First-principles data

the reaction MoO(OH)Cl2* + H* → MoOCl2* + H2O* on Mo(110) was studied in harmonic transition-state theory on rev-vdW-DF2 (remark: this method missed its lab check on barriers; the saddle is only one stage's, and another may be higher; DFT didn't follow the whole path; further bonds break past the saddle), where its log10 of the forward rate constant in s⁻¹ (200 °C, per site at unit coverages) equals -3.4, its log10 of the forward rate constant in s⁻¹ (300 °C, per site at unit coverages) equals -0.4, its log10 of the forward rate constant in s⁻¹ (400 °C, per site at unit coverages) equals 1.7 and its log10 of the backward rate constant in s⁻¹ (300 °C, per site at unit coverages) equals 9.2.
loss of one H atom from adsorbed CH3C(CH3)C(CH3)CH3 to the surface, forming CH3C(CH2)C(CH3)CH3* and H*, on Al-terminated RuAl(100) was studied in harmonic transition-state theory on rev-vdW-DF2 (remark: this method missed its lab check on barriers), where its log10 of the forward rate constant in s⁻¹ (200 °C) equals 3.6, its log10 of the forward rate constant in s⁻¹ (300 °C) equals 5.2, its log10 of the forward rate constant in s⁻¹ (400 °C) equals 6.4, its log10 of the backward rate constant in s⁻¹ (300 °C, per site at unit coverages) equals 1.0 and its log10 of the reaction probability per collision from the gas (300 °C) equals -8.1.
Within harmonic transition-state theory on optB88-vdW//rev-vdW-DF2, the bond-breaking step that turns adsorbed CH2OH into adsorbed CHOH plus hydrogen adatom on Al/Sc-terminated Al3Sc(111) (remark: the same calculation in rev-vdW-DF2 missed its lab check on barriers) is found to have a log10 of the forward rate constant in s⁻¹ (200 °C) of 1.3, a log10 of the forward rate constant in s⁻¹ (300 °C) of 3.3, a log10 of the forward rate constant in s⁻¹ (400 °C) of 4.7 and a log10 of the backward rate constant in s⁻¹ (300 °C, per site at unit coverages) of 1.5.
Within harmonic transition-state theory on optB88-vdW//rev-vdW-DF2, the elementary step CH3C(C)CHC(CH)CH3* + O* → CH3C(C)CHC(C)CH3* + OH* on Ru(0001) (remark: the same calculation in rev-vdW-DF2 missed its lab check on barriers) is found to have a log10 of the forward rate constant in s⁻¹ (200 °C, per site at unit coverages) of -0.8, a log10 of the forward rate constant in s⁻¹ (300 °C, per site at unit coverages) of 1.7, a log10 of the forward rate constant in s⁻¹ (400 °C, per site at unit coverages) of 3.5 and a log10 of the backward rate constant in s⁻¹ (300 °C, per site at unit coverages) of 3.9.
Within harmonic transition-state theory on optB88-vdW//rev-vdW-DF2, the reaction SiI2OCH(CH2N(CH3)2)(CH3)* → dmap* + SiI2* on Ni-terminated δ-Ni2Si(100) (axes b < a < c) (dmap: 1-dimethylamino-2-propoxide) (remark: the same calculation in rev-vdW-DF2 missed its lab check on barriers; a lower path, on which other bonds change too, may exist) is found to have a log10 of the forward rate constant in s⁻¹ (200 °C) of -0.6, a log10 of the forward rate constant in s⁻¹ (300 °C) of 1.7 and a log10 of the forward rate constant in s⁻¹ (400 °C) of 3.3.
Within harmonic transition-state theory on optB88-vdW//rev-vdW-DF2, CuF* dissociation to Cu* and F* on the Cu(111) surface (remark: the same calculation in rev-vdW-DF2 missed its lab check on barriers) is found to have a log10 of the forward rate constant in s⁻¹ (200 °C) of 11.0, a log10 of the forward rate constant in s⁻¹ (300 °C) of 11.3, a log10 of the forward rate constant in s⁻¹ (400 °C) of 11.6, a log10 of the backward rate constant in s⁻¹ (300 °C, per site at unit coverages) of 11.7 and a log10 of the reaction probability per collision from the gas (300 °C) of 0.0.
the reaction Cu(acac)2* → Cu(acac)* + acac* on Al-terminated θ-CuAl2(001) precovered with 10.9 O per nm² (1.83 nm² cell, acac: acetylacetonate) was studied in harmonic transition-state theory on rev-vdW-DF2 (remark: this method missed its lab check on clean surfaces' barriers; the surface itself rearranges; the layer rearranges into a lower form than its reference; an adsorbed state may be short-lived; it may split as it lands; the layer has a lower arrangement that the search missed; counts from the reactant's rearranged layer; the top may be too high, as its layer is in a higher form than the reactant's; only an estimate, as no saddle converged; further bonds break past the saddle), where its log10 of the forward rate constant in s⁻¹ (200 °C) equals 10.4, its log10 of the forward rate constant in s⁻¹ (300 °C) equals 10.6 and its log10 of the forward rate constant in s⁻¹ (400 °C) equals 10.7.
the elementary step CHCHCCCH2CHC* + O* → CCHCH2CCCHC* + OH* on Ir(111) was studied in harmonic transition-state theory on r2SCAN+rVV10//rev-vdW-DF2 (remark: the same calculation in rev-vdW-DF2 missed its lab check on barriers; a much lower path may exist), where its log10 of the forward rate constant in s⁻¹ (200 °C, per site at unit coverages) equals -5.5, its log10 of the forward rate constant in s⁻¹ (300 °C, per site at unit coverages) equals -2.2, its log10 of the forward rate constant in s⁻¹ (400 °C, per site at unit coverages) equals 0.2 and its log10 of the backward rate constant in s⁻¹ (300 °C, per site at unit coverages) equals 1.6.
the reaction Ta(CH3)2Cl* → Ta(CH3)2* + Cl* on Al-terminated Al3Ta(110) was studied in harmonic transition-state theory on RPBE//rev-vdW-DF2, where its log10 of the forward rate constant in s⁻¹ (200 °C) equals 9.0, its log10 of the forward rate constant in s⁻¹ (300 °C) equals 9.8, its log10 of the forward rate constant in s⁻¹ (400 °C) equals 10.3 and its log10 of the backward rate constant in s⁻¹ (300 °C, per site at unit coverages) equals 8.1.
Rh(acac)3* → Rh(acac)2* + acac* on Si-precovered Rh(111) (10.2 Si/nm²) (1.57 nm² cell, acac: acetylacetonate) was studied in harmonic transition-state theory on RPBE//rev-vdW-DF2 (remark: the saddle is mainly another motion than the bond's breaking; may be too fast, as any rise to the separated fragments isn't counted; the reactant is unbound in this method, so this means little), where its log10 of the forward rate constant in s⁻¹ (200 °C) equals 11.0, its log10 of the forward rate constant in s⁻¹ (300 °C) equals 11.4 and its log10 of the forward rate constant in s⁻¹ (400 °C) equals 11.7.
Within harmonic transition-state theory on r2SCAN+rVV10//rev-vdW-DF2, the reaction MoO(OH)* → MoO* + OH* on Mo/Si-terminated tetragonal MoSi2(110) (remark: the same calculation in rev-vdW-DF2 missed its lab check on barriers) is found to have a log10 of the forward rate constant in s⁻¹ (200 °C) of -7.3, a log10 of the forward rate constant in s⁻¹ (300 °C) of -3.8, a log10 of the forward rate constant in s⁻¹ (400 °C) of -1.3 and a log10 of the backward rate constant in s⁻¹ (300 °C, per site at unit coverages) of 7.7.
the reaction CH2NCH* → CH2NC* + H* on Si-terminated IrSi(011) (axes b < a < c) was studied in harmonic transition-state theory on optB88-vdW//rev-vdW-DF2 (remark: the same calculation in rev-vdW-DF2 missed its lab check on barriers), where its log10 of the forward rate constant in s⁻¹ (200 °C) equals 5.8, its log10 of the forward rate constant in s⁻¹ (300 °C) equals 7.1, its log10 of the forward rate constant in s⁻¹ (400 °C) equals 8.0 and its log10 of the backward rate constant in s⁻¹ (300 °C, per site at unit coverages) equals 6.1.
Within harmonic transition-state theory on optB88-vdW//rev-vdW-DF2, the dissociation of adsorbed CH2CCHC(CH2)O into adsorbed CH2CCHCCH2 and O on Ni/Si-terminated NiSi(010) (b < a < c setting) (remark: the same calculation in rev-vdW-DF2 missed its lab check on barriers) is found to have a log10 of the forward rate constant in s⁻¹ (200 °C) of 3.0, a log10 of the forward rate constant in s⁻¹ (300 °C) of 4.8, a log10 of the forward rate constant in s⁻¹ (400 °C) of 6.0 and a log10 of the backward rate constant in s⁻¹ (300 °C, per site at unit coverages) of -4.2.
Within harmonic transition-state theory on rev-vdW-DF2, the reaction Ti(CH3)* + H* → Ti* + CH4* on Al-terminated γ-TiAl(110) (remark: this method missed its lab check on barriers; the saddle is only one stage's, and another may be higher; DFT didn't follow the whole path) is found to have a log10 of the forward rate constant in s⁻¹ (200 °C, per site at unit coverages) of 4.3, a log10 of the forward rate constant in s⁻¹ (300 °C, per site at unit coverages) of 6.0, a log10 of the forward rate constant in s⁻¹ (400 °C, per site at unit coverages) of 7.2 and a log10 of the backward rate constant in s⁻¹ (300 °C, per site at unit coverages) of 8.9.
Within harmonic transition-state theory on rev-vdW-DF2, the dissociation of BHN(C(CH3)(NCH3))(CH3)* into Me-amd* and BH* on Ni(111) (Me-amd: N,N'-dimethylacetamidinate) (remark: this method missed its lab check on barriers) is found to have a log10 of the forward rate constant in s⁻¹ (200 °C) of 4.1, a log10 of the forward rate constant in s⁻¹ (300 °C) of 5.7, a log10 of the forward rate constant in s⁻¹ (400 °C) of 6.8 and a log10 of the backward rate constant in s⁻¹ (300 °C, per site at unit coverages) of 9.6.
the reaction W(CH3)Br* → W(CH3)* + Br* on W(110) was studied in harmonic transition-state theory on rev-vdW-DF2 (remark: this method missed its lab check on barriers), where its log10 of the forward rate constant in s⁻¹ (200 °C) equals 7.6, its log10 of the forward rate constant in s⁻¹ (300 °C) equals 8.5, its log10 of the forward rate constant in s⁻¹ (400 °C) equals 9.1 and its log10 of the backward rate constant in s⁻¹ (300 °C, per site at unit coverages) equals 10.0.
the elementary step CHOH* + * → COH* + H* on tetragonal WSi2(112) with Si termination was studied in harmonic transition-state theory on rev-vdW-DF2 (remark: this method missed its lab check on barriers; the surface itself rearranges), where its log10 of the forward rate constant in s⁻¹ (200 °C) equals 2.7, its log10 of the forward rate constant in s⁻¹ (300 °C) equals 4.6 and its log10 of the forward rate constant in s⁻¹ (400 °C) equals 5.9.
Within harmonic transition-state theory on r2SCAN+rVV10//rev-vdW-DF2, the reaction CHCC* → CH* + C2* on Si-terminated CoSi2(111) (remark: the same calculation in rev-vdW-DF2 missed its lab check on barriers) is found to have a log10 of the forward rate constant in s⁻¹ (200 °C) of -1.6, a log10 of the forward rate constant in s⁻¹ (300 °C) of 1.1, a log10 of the forward rate constant in s⁻¹ (400 °C) of 3.0 and a log10 of the backward rate constant in s⁻¹ (300 °C, per site at unit coverages) of 8.0.
Within harmonic transition-state theory on rev-vdW-DF2, the formation of Al(CH₃CH(CH₂)CH₃)2* and (Cp)* from Al(CH₃CH(CH₂)CH₃)2(Cp)* on RhAl(110) terminated by both Al and Rh atoms (remark: this method missed its lab check on barriers; no saddle was found on the path) is found to have a log10 of the forward rate constant in s⁻¹ (200 °C) of 12.9, a log10 of the forward rate constant in s⁻¹ (300 °C) of 13.0, a log10 of the forward rate constant in s⁻¹ (400 °C) of 13.0, a log10 of the backward rate constant in s⁻¹ (300 °C, per site at unit coverages) of 9.2 and a log10 of the reaction probability per collision from the gas (300 °C) of 0.0.
Within harmonic transition-state theory on optB88-vdW//rev-vdW-DF2, the reaction CHC* → C2* + H* on Si-terminated MnP-type RhSi(011) (axes b < a < c) (remark: the same calculation in rev-vdW-DF2 missed its lab check on barriers) is found to have a log10 of the forward rate constant in s⁻¹ (200 °C) of -4.5, a log10 of the forward rate constant in s⁻¹ (300 °C) of -1.4, a log10 of the forward rate constant in s⁻¹ (400 °C) of 0.9 and a log10 of the backward rate constant in s⁻¹ (300 °C, per site at unit coverages) of 4.4.
the reaction Ti(N(CH3)2)2* + H* → Ti(N(CH3)2)* + HN(CH3)2* on Si-terminated TiSi(210) (axes b < c < a) was studied in harmonic transition-state theory on rev-vdW-DF2 (remark: this method missed its lab check on barriers; a lower minimum lies just before the saddle; only an estimate, as no saddle converged), where its log10 of the forward rate constant in s⁻¹ (200 °C, per site at unit coverages) equals -2.7, its log10 of the forward rate constant in s⁻¹ (300 °C, per site at unit coverages) equals 0.1 and its log10 of the forward rate constant in s⁻¹ (400 °C, per site at unit coverages) equals 2.0.
the surface reaction HI* + O* → OH* + I* on the Al/Ir-terminated IrAl(110) surface was studied in harmonic transition-state theory on RPBE//rev-vdW-DF2, where its log10 of the forward rate constant in s⁻¹ (200 °C, per site at unit coverages) equals 12.9, its log10 of the forward rate constant in s⁻¹ (300 °C, per site at unit coverages) equals 12.9, its log10 of the forward rate constant in s⁻¹ (400 °C, per site at unit coverages) equals 12.8 and its log10 of the backward rate constant in s⁻¹ (300 °C, per site at unit coverages) equals 2.2.
the reaction SiHN(C(CH3)(NCH(CH3)2))(CH(CH3)2)* → iPr-amd* + SiH* on Co/Si-terminated CoSi(100) (iPr-amd: N,N'-diisopropylacetamidinate) was studied in harmonic transition-state theory on rev-vdW-DF2 (remark: this method missed its lab check on barriers), where its log10 of the forward rate constant in s⁻¹ (200 °C) equals 11.4, its log10 of the forward rate constant in s⁻¹ (300 °C) equals 11.7, its log10 of the forward rate constant in s⁻¹ (400 °C) equals 11.8 and its log10 of the backward rate constant in s⁻¹ (300 °C, per site at unit coverages) equals 8.6.